Simulation summary

When Al on Hf's site next to Al on Hf's site in monoclinic HfO2 (space group P21/c) (net spin 1 μB at charge +1 and 0 μB at charge 0) is calculated with DD-r2SCAN (remark: the same atoms are lower as another defect; from an extrapolated curve; such barriers missed their lab check, and real ones can be far lower), the Marcus barrier for electron capture in charge state +1 is 2.41 eV.
When a surface Zn atom (bonded to 3 O, and to O of the adsorbate; level with the adsorbate-free surface's top heavy atom) beside intact adsorbed MoO2Cl2 on bare wurtzite ZnO(10-10) surface (coverage 0.75 per nm²) is calculated with r2SCAN on r2SCAN+rVV10 geometries (remark: partly dissociated, with a bond stretched by over 18%; at best metastable, as a reacted form is lower), the ground-state Bader charge of Zn is 1.31 e and the Q_Bader of Zn (final state, incl. core-hole charge) is 1.90 e.
When Al on In's site next to Mo on In's site in bixbyite In2O3 (space group Ia-3) (in its lowest form at each charge) is calculated with DFT (r2SCAN) (remark: not checked against measurements), the relaxation volume in charge state +2 with the Fermi level at the valence band maximum is -11.8 Å^3 and the defect relaxation volume in charge state +2 at EF = E_CBM is -1.0 Å^3.
When the model's only O atom bonded to two Hf, one Ga and one Zn in the amorphous HfO2 in a stack of amorphous HfO2 on amorphous InGaZnO4 is calculated with PBEsol on HSE06 geometries (remark: atoms' shifts narrowly missed their lab check; one small model of the interface), the initial-state XPS shift of the O 1s line relative to its mean position within the amorphous HfO2 is 0.42 eV.
When a surface Pt atom (bonded to 9 Pt, and to W of the adsorbate; 0.1 Å above the adsorbate-free surface's top heavy atom; Pt-Pt 2.74 to 2.86 Å, Pt-adsorbate W 2.89 Å) beside the adsorbed product of the step W(CO)5* → W(CO)4* + CO* (earlier: W(CO)6 dissociates at its bond to CO) on bare Pt(111) (coverage 0.94 per nm²) is calculated with r2SCAN on r2SCAN+rVV10 geometries (remark: the program warned about the relaxation's electronic state; the product may have lower forms), the ground-state Bader charge of Pt is -0.14 e and the Q_Bader of Pt (final state, incl. core-hole charge) is -0.07 e.
We ran PBEsol ΔSCF on r2SCAN+rVV10 geometries on a surface Cu atom (bonded to 2 O; 0.7 Å below the adsorbate-free surface's top heavy atom) beside reacted SiHMe3 (split into C3H9Si (on O) and OH (with O from the slab, with no bond to the surface)) on bare Cu2O (111) substrate (coverage 0.81 per nm²) (remark: its lab check passed, but had no case like this; another termination may be more stable; the surface is metastable, as it has a lower form; includes a rearrangement of the slab; other products may be lower; less sure for a transition metal in a compound) and found that its copper 2p3/2 core-electron binding energy shift (ΔCEBE) from the same level in the substrate is 0.31 eV.
We ran DFT (r2SCAN) on sulfur on the phosphorus sublattice at the P-core Lomer dislocation in GaP (space group F-43m, No. 216) (Burgers vector 1/2⟨110⟩, line along ⟨110⟩, glide plane (001), core structure: 5/7 ring, one defect per 15.4 Å of line) (remark: not checked against measurements; includes the potential of a charged line, which depends on the cell; the crystal between the cell's cores is strongly sheared) and found that its charge transition level ε(+1/-1) at the dislocation core, relative to the bulk VBM is 1.03 eV.
We ran PBE0-D3(BJ) on r2SCAN+rVV10 geometries on one H2O molecule in Y2Si2O7 in the amorphous state (at one cell's bottleneck, in a ring of 4 Y, 3 Si and 7 O atoms, centred 1.3 Å from the nearest atom of the undisturbed glass, closest contact H to O 1.39 Å) (remark: not checked against measurements; a learned potential made the glass; bonds of the glass change; for the intact gas, which may also react with the glass; one of the path's saddles is unconfirmed, so the barrier may be too low; a lower path may be missing; the top is approximate, as no saddle converged) and found that its ETS − E_gas for permeation (TS: highest point of the easiest path through the glass, gas: free-gas reference state) is 1.01 eV and its activation energy for diffusion, from the most stable site to the top of the easiest path through the glass is 2.13 eV.
We ran optB88-vdW on rev-vdW-DF2 geometries on an ordered monolayer of the carboxylic acid C9H18O2 (R-COOH → RCOO* + ½ H2, R = octyl) on bare tetragonal W2N(001), of the β-Mo2N type (3.64 molecules per nm², 2 per cell) (remark: not checked against measurements; noisy by about 0.05 eV) and found that its φ (uncoated substrate) is 4.23 eV.
We ran DFT (r2SCAN) on a pair made of the hydrogen interstitial and a titanium atom occupying an aluminum lattice site in w-AlN (net spin 1 μB at charge +1 and 0 μB at charge 0, in a metastable form at charge 0) (remark: one charge is never the lowest (negative U); a lower electronic state was found; such values missed their lab check) and found that its emission bandwidth at 0 K for hole capture by a center of charge 0 is 0.53 eV.
When the fifth intermediate in the aqueous cleavage of the Si-N bond of Si(NH2)F2-NHSiH3 (a cluster model of silicon nitride) by water (helped by NH3) (3 further explicit waters, etchant at 1 mol/L, associative path; at this point: adduct) is calculated with ωB97M-V/SMD//B3LYP-D4, the bond order (Wiberg) of the Si–N linkage to the departing fragment is 0.44, the IAO-derived charge of the silicon center is 1.87 e and the IAO charge on the leaving N is -0.94 e.
We ran r2SCAN with half a core hole on an O atom (neighbours Ga at 1.85 Å (which has 4 O), Ga at 1.89 Å (4 O), Ga at 1.98 Å (5 O), In at 2.49 Å (6 O); 2.43 Å from the defect) at an O vacancy (charge +2; the missing O was bonded to 1 In, 2 Ga and 1 Zn; nearest metals In at 2.0 Å, Ga at 2.3 Å, Zn at 2.4 Å, Ga at 2.4 Å and In at 2.7 Å) in a-In–Ga–Zn–O with cation ratio In:Ga:Zn = 1:3:2 (1 eV broadening, energy scale calibrated to ZnO's measured peak) (remark: not checked against measurements; a learned potential made the glass; includes a lasting rearrangement of the glass) and found that its absolute height of the 1st of 3 peaks in the oxygen K-edge absorption spectrum is 1.19 Mb, its maximum cross-section σ_max of O K-edge absorption peak 2 of 3 is 1.19 Mb and its O K-edge XANES peak cross-section (peak 3 of 3) is 0.85 Mb.
We ran optB88-vdW//rev-vdW-DF2 on CHOH on the (0001) surface of ruthenium precovered with 11.8 fluorine atoms per nm² (1.02 nm² cell) (remark: the same calculation in rev-vdW-DF2 missed its lab check on clean surfaces) and found that its ΔEf (vs. CH4(g), H2O(g), H2(g)) is 1.34 eV.
We ran PBEsol ΔSCF on HSE06 geometries on an Al atom (bonded to 3 O at 1.72 to 1.80 Å and 1 Al at 2.75 Å; 1.6 Å from the defect's centre; 0.4 Å into the amorphous Al2O3 from the interface) at an O vacancy (charge 0; 1.2 Å into the amorphous Al2O3 from the interface) in a stack of amorphous In3GaZn2O8 with an amorphous Al2O3 overlayer (remark: atoms' shifts narrowly missed their lab check; one small model of the interface; the frozen core made Al's shifts 12% off in test molecules) and found that its Al 2p CLS vs. mean BE inside defect-free a-Al2O3 is -1.00 eV, its Al 2p ΔBE (initial-state part, ref. mean BE inside a-Al2O3 without the defect) is -0.41 eV and its total minus initial-state Al 2p BE shift, both measured from the mean line inside the amorphous Al2O3 with the defect absent is -0.59 eV.
We ran transition-state theory with Eckart tunneling on CCSD(T)//ωB97X-D3(BJ) on the gas-phase protolysis SiH(CH3)3 + CH3C(O)OH → SiH(CH3)2(OC(CH3)(O)) + CH4 (remark: the same calculation in ωB97M-V missed its lab check on rates) and found that its log10(k∞/cm³ molecule⁻¹ s⁻¹) at 100 °C is -37.6, its log10(k∞/cm³ molecule⁻¹ s⁻¹) at 200 °C is -33.0, its log10(k∞/cm³ molecule⁻¹ s⁻¹) at 300 °C is -29.8 and its log10(k∞/cm³ molecule⁻¹ s⁻¹) at 400 °C is -27.6.
We ran ωB97M-V without VV10//ωB97X-D3(BJ) on gaseous Sb(SMe)3 (name: tris(methanethiolato)antimony) and found that its μ_tot is 1.03 D.
We ran PBEsol on r2SCAN+rVV10 geometries on a shorted ferroelectric capacitor whose IrO2(101) electrodes meet the P4mm PbZr0.5Ti0.5O3(001) film with their O planes (11 cation planes thick, ending in (Zr,Ti)O2, ordered alloy, rutile IrO2 strained to fit the film, abrupt single-domain model) (remark: the same calculation in r2SCAN+rVV10 missed its lab check; the electrode is strained by up to 5.9%; an electrode reconstructed; includes any change in the interface's bonding) and found that its change in electron Schottky barrier height on polarization reversal (P away from minus toward the electrode) is 1.04 eV.
We ran LAK on r2SCAN geometries on 4H-SiC:Mg (P63mc, [Mg] = 1.3×10²¹ cm⁻³, 2.78% of C sites) (periodic array of neutral dopants, site beside 4 Si (quasi-cubic), at the undoped r2SCAN lattice, site symmetry 1, no spin-orbit coupling) (remark: not checked against measurements) and found that its calculated Eg (undoped host) is 3.008 eV.
We ran LAK on r2SCAN geometries on an O atom (bonded to 3 In; 2.82 Å from the defect) at an O vacancy holding one H (charge -1; as H on metal; the missing O was bonded to 2 In and 2 Zn; nearest metals Zn at 1.8 Å, In at 1.9 Å, In at 1.9 Å, Zn at 2.5 Å and Zn at 3.1 Å) in amorphous In-Ga-Zn oxide (In:Ga:Zn = 5:1:6) (remark: such values missed their lab check; a learned potential made the glass; the structure isn't a minimum in HSE06; metals trap two of the electrons, and in HSE06 such forms are almost never as stable as charge +1; the sign means little, as η is near 1) and found that its ¹⁷O quadrupolar coupling constant C_Q is 2.93 MHz.
We ran DFT (PBEsol) on an individual silver adatom on the surface of monolayer 1T-HfSe2 (remark: the same calculation in r2SCAN+rVV10 missed its lab check on barriers) and found that its surface migration energy by the hopping mechanism, easiest direction is 0.256 eV.
When the recoil ejection of Ge from the surface of Ge(100)-(2×1), with one Cl on each dimer atom (kick along the outward normal to the Ge atom, which has 4 Ge-Ge bonds to the surface and lies 3.28 Å below the highest atom, 1.28 nm² cell at 0 K) is calculated with DFT (r2SCAN) (remark: this method missed its lab check on differences between elements' cohesive energies), the energy required to fully detach neutral Ge without re-optimisation of any atomic positions is 7.23 eV.
When interstitial Mn in Pb2ZrTiO6 (space group R3m) is calculated with DFT (r2SCAN) (remark: this charge state isn't settled), the minimum Mn–O interatomic distance in charge state +7 is 1.85 Å, the minimum Mn–O interatomic distance in charge state +4 is 1.85 Å, the minimum Mn–O interatomic distance in charge state +3 is 1.88 Å, the minimum Mn–O interatomic distance in charge state +2 is 1.90 Å, the minimum Mn–O interatomic distance in charge state +1 is 1.94 Å and the minimum Mn–O interatomic distance in charge state 0 is 1.96 Å.
We ran DFT (r2SCAN) on a free-standing [111] NW (diameter 0.56 nm) of OsSi (space group Pm-3m, No. 221) (10 atoms per repeat, as Os5Si5) (remark: not checked against measurements; partly reconstructed from the ideal cut; magnetic here, unlike the bulk, perhaps spuriously) and found that its energy per atom relative to the bulk crystal at 0 K is 1.482 eV atom⁻¹ and its excess energy per unit nominal surface area at 0 K is 2.63 J/m2.
We ran r2SCAN molecular dynamics on the recoil ejection of SiF from the surface of initially bare Si(100), with buckled dimers (p(2×2)), then modified (added F: 5.1 per nm²) (kick along the outward normal to the group SiF as a whole, which has 3 Si-Si bonds to the surface and whose Si lies 1.51 Å below the highest atom, 1.18 nm² cell at 0 K, one trajectory after a recoil of 8.243 eV) and found that its force pulling the SiF fragment back toward the surface at 109.4 fs is 0.61 eV/Å and its force pulling the SiF fragment back toward the surface at 135.55 fs is 0.39 eV/Å.